orthorhombic TiIrF5 (space group Amm2) / r²SCAN+U / ΔH_f -2.73 eV/atom
orthorhombic Cr2Se2IBr (space group Imm2) / r²SCAN+rVV10 / ΔH_f -0.83 eV/atom
hexagonal CoHf2O5 (space group P6_3/mmc) / r²SCAN+U / volume per atom 11.3 Å³ per atom
monoclinic Zn7Fe22O40 (space group Cm) / r²SCAN+U / modulus of rigidity 71 GPa / Young modulus 189 GPa
monoclinic Ca2CuZn2N3 (space group C2/m), non-spin-polarized / DFT (r2SCAN) / ρ_calc 4.14 g cm⁻³ / cohesive energy 3.66 eV/atom
tetragonal NiPd5Tl2H2 (space group P4/mmm) / DFT (PBEsol) / volume per atom 12.9 Å³ per atom
orthorhombic caesium germanium iodide(011) surface (space group P2_12_12_1) / DFT (r2SCAN) / surface energy 0.08 J/m²
trigonal Sc2Ti3Be2B8N2 (space group P-3m1) / DFT (PBEsol) / ρ_calc 4.19 g cm⁻³ / formation energy with respect to competing phases 20 meV per atom / DOS at the Fermi level 0.20 per eV per atom
SrNiO(BO3) (space group Pnma) / r²SCAN+U / modulus of rigidity 53 GPa / Young modulus 138 GPa
monoclinic BiInWSe5 (space group C2/m) / r²SCAN+rVV10 / volume per atom 30.6 Å³ per atom
BiAlO3 (space group P21/c), no spin / DFT (r2SCAN) / ρ_calc 6.03 g cm⁻³ / cohesive energy 5.10 eV/atom; vs measured: BiAlO3 (perovskite, R3c): density = 8.201 g/cm³ (from unit-cell volume)
orthorhombic Cu2Hf2O5 (space group Immm) / DFT (r2SCAN) / net magnetic moment μ 0.00 Bohr magnetons per atom